Computed values

r²SCAN run on Mg5PtAu4 (P4/mmm) finished: Re εr at 633 nm wavelength = -26, imaginary part of the dielectric function at 633 nm = 13
r2SCAN+rVV10 run on In4SbAs3 (P-43m) finished: Re εr at 633 nm wavelength = 15, imaginary part of the dielectric function at 633 nm = 11